Task: estimate the r2SCAN result for Cl at the Ir(111)/TaN(0001) coincidence interface with N-terminated WC-type TaN (Γ = 1/1.02 atoms/nm², 16:13 interface supercell, twisted by 13.9°, TaN lattice strained 2.7% and 2.7%) (remark: not checked against measurements; an idealized interface, with no sites tried inside the TaN; the fracture surfaces are metastable; the host has moments that may be an artifact).
Answer: free-surface segregation energy from a substitutional site in bulk Ir (negative if bound) (solute on the TaN fracture surface) -8.21 eV